Simulation summary

We ran rMS-RPBEl on MgTiCuGa in Pmmm and found that its volume is 16 Å³ per atom.
We ran r2SCANh on MgZrTe2 in P63/mmc and found that its calculated band gap is 0.7 eV.
We ran LAK on Mo3Co2NiSi3 in P3m1 and found that its density of states within about 0.2 eV of the Fermi level is 0.487 states/eV per atom.
We ran DFT-PBEsol on Mg7CuO8 in P4/mmm and found that its elastic constant C13 is 106.2 GPa, its elastic constant C33 is 277.2 GPa, its elastic constant C44 is 130.2 GPa, its largest spin moment on one atom is 0.327 μB, its Poisson's ratio (Hill average) is 0.218 and its longitudinal speed of sound in a polycrystal is 8.816 km/s.
We ran AM05 on Hf4Pd5In in P4/mmm (remark: doubtful: it includes the strain energy of another functional's geometry) and found that its energy of formation is -0.6 eV per atom.
When BaLuTe2F in P4/mmm is calculated with WC, the shear modulus (Hill average) is 31.30 GPa, the Young's modulus (Hill average) is 78.69 GPa, the elastic constant C11 is 118.7 GPa, the elastic constant C12 is 26.66 GPa and the elastic constant C13 is 13.84 GPa.
We ran hybrid DFT (HSE06) on BaFe4O7 in P63/m (+2.25% uniaxial strain along [1-100]) (remark: not the ground state) and found that its net moment is 1.7 μB per atom.
When HfTiCo2B6 in C2/m (under 10 GPa pressure) is calculated with hybrid DFT (HSE06), the density of states within about 0.4 eV of the Fermi level is 0.125 states/eV per atom.
We ran DFT (r2SCAN) on CeFe2Zn3 in P6/mmm (remark: doubtful) and found that its density of states within about 0.4 eV of the Fermi level is 1.227 states/eV per atom and its largest spin moment on one atom is 2.833 μB.
When GaAsO4 in P21/c (in the ScAsO4 lattice) is calculated with SevenNet-l3i5 (machine-learned potential), the shear modulus (Hill average) is 86.65 GPa, the Young's modulus (Hill average) is 209.6 GPa, the Poisson's ratio (Hill average) is 0.210, the longitudinal speed of sound in a polycrystal is 6.625 km/s, the transverse speed of sound in a polycrystal is 4.016 km/s and the elastic Debye temperature is 598.7 K.
We ran DFT-PBEsol on Hf3Pt2CoAl3 in P-62m (remark: without LO-TO splitting) and found that its top optical phonon is 318 cm⁻¹.
We ran GFN1-xTB (tight binding) on Al4GaAs5 in I-4 and found that its shear modulus (Hill average) is 28.27 GPa, its Young's modulus (Hill average) is 73.99 GPa, its Poisson's ratio (Hill average) is 0.309, its Vickers hardness (empirical estimate) is 4.268 GPa, its longitudinal speed of sound in a polycrystal is 4.967 km/s and its transverse speed of sound in a polycrystal is 2.612 km/s.
We ran DFT-PBEsol on Ge2TiSiO8 in Pmmm and found that its energy of formation is -2.3 eV per atom.
We ran DFT-PBEsol on La2Au2CuPt3 in Cm (under biaxial strain of -1.2% in the (001) plane) and found that its volume is 20 Å³ per atom.
We ran DFT-PBEsol on Mg4Hg2STe5 in P3m1 (under 2 GPa pressure) and found that its volume is 24 Å³ per atom.
When Sc2InGa2N5 in P-1 is calculated with hybrid DFT (HSE06), the calculated band gap is 3.0 eV.
When Sc2SSe2 in I41md (under 2 GPa pressure) is calculated with hybrid DFT (HSE06), the lattice constant a is 7.283 Å, the lattice constant c is 11.81 Å, the density is 2.968 g/cm³, the mean distance to the nearest neighbour is 2.449 Å and the mean distance from the Sc site to its 4 nearest neighbours is 2.525 Å.
We ran MS-PBEl on MnMoPtNi in Pmmm (remark: doubtful) and found that its net moment is 0.3 μB per atom.
When wurtzite ZnTe in P63mc (+2% uniaxial strain along [11-20]) is calculated with PET-OMAD-S+D3(BJ) (machine-learned potential), the energy relative to the unstrained cell is 2.004 meV/atom and the uniaxial stress, positive in tension is 1.210 GPa.
We ran r2SCAN0 on Ag2SbInTe4 in C2 and found that its calculated band gap is 1.6 eV.
We ran DFT (r2SCAN) on Li2MgPbS4 in I-4 (remark: doubtful) and found that its mean electron mass is 0.50 electron masses.
We ran DFT-PBEsol on AuInSSe in P4mm and found that its energy of formation is -0.2 eV per atom.
When Si3C2Ge in C222 is calculated with DFT (r2SCAN), the energy of formation is 0.2 eV per atom.
We ran GAM on In4BP4Sb in Imm2 and found that its volume is 25 Å³ per atom.